Simulation summary

r2SCAN-D4//ωB97X-D3(BJ) predicts that the gas-phase dissociative electron attachment e⁻ + RhCp(PMe3) → RhCp⁻ + PMe3 (remark: not checked against measurements; a ground state's spin is unsure) has a reaction threshold energy from thermochemistry at 0 K of 1.45 eV. PBE0-D3(BJ)//ωB97X-D3(BJ) predicts that formation of a rearranged TiH₂(SH)⁺ ion via e⁻ + TiH₃(SH) → TiH₂(SH)⁺ + H + 2e⁻ in the gas phase (remark: not checked against measurements) has a reaction threshold energy from thermochemistry at 0 K of 9.26 eV. CCSD(T)//ωB97X-D3(BJ) gives the Cl-loss channel forming HfCl₂(OH)⁻ in DEA to gaseous HfCl₃(OH) (remark: not checked against measurements) a reaction threshold energy from thermochemistry at 0 K of 4.08 eV. PBE0-D3(BJ)//ωB97X-D3(BJ) predicts that the Y(SH)₂⁺ + SH⁻ channel in the electron-impact ion-pair dissociation of gas-phase Y(SH)₃ (remark: not checked against measurements) has a reaction threshold energy from thermochemistry at 0 K of 8.01 eV. B2GP-PLYP-D3(BJ)//ωB97X-D3(BJ) gives the gas-phase dissociative electron attachment e⁻ + Mo(allyl)3 → Mo(allyl)2⁻ + allyl (remark: not checked against measurements; a ground state's spin is unsure) a reaction threshold energy from thermochemistry at 0 K of 2.06 eV. CCSD(T)//ωB97X-D3(BJ) gives the gas-phase dissociative electron attachment e⁻ + GeCl2(OH2) → GeCl2⁻ + H2O (remark: not checked against measurements) a reaction threshold energy from thermochemistry at 0 K of -0.94 eV. CCSD(T)//ωB97X-D3(BJ) predicts that the gas-phase dissociative ionization e⁻ + AcOMe → CH3OC(O)CH2 + H⁺ + 2 e⁻ (parent molecule: methyl acetate) has a reaction threshold energy from thermochemistry at 0 K of 17.80 eV. B2GP-PLYP-D3(BJ)//ωB97X-D3(BJ) predicts that the gas-phase dissociative ionization e⁻ + Mo(PhEt)(CO)3 → Mo(PhEt)(CO)2⁺ + CO + 2 e⁻ (PhEt: ethylbenzene) (remark: not checked against measurements) has a reaction threshold energy from thermochemistry at 0 K of 9.30 eV. r2SCAN-D4//ωB97X-D3(BJ) predicts that the gas-phase ion-pair formation e⁻ + C6H5I → Ph⁺ + I⁻ + e⁻ (parent molecule: iodobenzene) (remark: not checked against measurements) has a reaction threshold energy from thermochemistry at 0 K of 7.95 eV. PBE0-D3(BJ)//ωB97X-D3(BJ) predicts that the electron-induced loss of a singly charged chlorine cation from gas-phase SiCl₃(NiPr₂) leaving neutral SiCl₂(NiPr₂) and 2 free electrons (remark: not checked against measurements) has a reaction threshold energy from thermochemistry at 0 K of 17.62 eV. PBE0-D3(BJ)//ωB97X-D3(BJ) gives the gas-phase ion-pair formation e⁻ + BMe2(AsH3) → BMe(AsH3)⁺ + CH3⁻ + e⁻ (remark: not checked against measurements; the neutral has a lower form) a reaction threshold energy from thermochemistry at 0 K of 10.21 eV. ωB97M-V//ωB97X-D3(BJ) gives the gas-phase dissociative electron attachment e⁻ + Si(NMe2)(OMe) → Si(NMe2) + OCH3⁻ (remark: not checked against measurements) a reaction threshold energy from thermochemistry at 0 K of 3.14 eV. r2SCAN-D4//ωB97X-D3(BJ) gives the gas-phase ion-pair formation e⁻ + BBr3(NCMe) → BBr2(NCMe)⁺ + Br⁻ + e⁻ (NCMe: acetonitrile) (remark: not checked against measurements) a reaction threshold energy from thermochemistry at 0 K of 5.92 eV. ωB97M-V//ωB97X-D3(BJ) predicts that the gas-phase ion-pair formation e⁻ + HfCl3(NH2) → HfCl3⁺ + NH2⁻ + e⁻ (remark: not checked against measurements) has a reaction threshold energy from thermochemistry at 0 K of 11.77 eV. B2GP-PLYP-D3(BJ)//ωB97X-D3(BJ) predicts that the gas-phase dissociative electron attachment e⁻ + EtOH → OEt⁻ + H (parent molecule: ethanol) (remark: not checked against measurements) has a reaction threshold energy from thermochemistry at 0 K of 2.70 eV. CCSD(T)//ωB97X-D3(BJ) gives the gas-phase dissociative ionization e⁻ + AlH2(OH) → AlH2 + OH⁺ + 2 e⁻ (remark: not checked against measurements) a reaction threshold energy from thermochemistry at 0 K of 18.51 eV.